Computed values

## tetragonal CaPbSe2 [#141], carriers: both
DFT-HSE06 results
HSE06 hole complexity factor: 14.1
assured N_v*K* for holes (HSE06): 14.1
minimum same-k energy spacing between the topmost valence band and the next near the valence band maximum in HSE06: 0.03 eV
heavier-carrier mean m* from HSE06: 0.23 m0